* Ag2F6Re (space group #164): GGA-PBEsol net magnetic moment μ 0.3 μ_B/atom
* CdLa2MnO6 (space group #146), R3-type order, 43% pairs of dissimilar atoms: HSE06 hybrid DFT net magnetic moment μ 0.3 μ_B/atom
* MoO8SrV2 (space group #12), (010) biaxial strain, ε = -1.5%: HSE06 hybrid DFT net magnetic moment μ 0.2 μ_B/atom
* ScFeAl2 (space group Cmcm), spins ferromagnetic: r2SCAN meta-GGA net magnetic moment μ 0.3 μ_B/atom
* CoTaW6 (space group #123): optB88-vdW+SOC net magnetic moment μ 0.2 μ_B/atom
* Co2NiPd3 (space group P3m1): TPSS net magnetic moment μ 0.9 μ_B/atom
* CoIn3Pd4 (space group #10): HSE12 net magnetic moment μ 0.0 μ_B/atom
* Ba2FeO6Sc (space group #225): HSE06 hybrid DFT net magnetic moment μ 0.3 μ_B/atom
* FePt2B (space group Pnma), on the lattice of FeCo2B: SOGGA net magnetic moment μ 0.3 μ_B/atom
* CoFeTiV (space group #216), (001) biaxial strain, ε = +1.6%: TPSS net magnetic moment μ 0.5 μ_B/atom
* Bi2PrZn3 (space group #164), biaxially strained by +3.6% in the (0001) plane, cell otherwise fixed: SOGGA net magnetic moment μ 0.4 μ_B/atom
* Br6MnRu (space group #12): DFT-LDA net magnetic moment μ 0.7 μ_B/atom
* Sc3Hf3MnTeSe (space group P-6), spins ferromagnetic: GGA-PBEsol net magnetic moment μ 0.1 μ_B/atom
* Fe2Mn2Pd3 (space group #44): r2SCAN meta-GGA (remark: doubtful: it relaxed to a cell whose proportions differ from the given one's by over 8%) net magnetic moment μ 2.1 μ_B/atom
* Ba2NiO6Pt (space group #225): r2SCAN-L net magnetic moment μ 0.4 μ_B/atom
* Fe5Sc4Zr (space group #123), P = 4 GPa: r2SCAN+rVV10 (remark: doubtful) net magnetic moment μ 0.7 μ_B/atom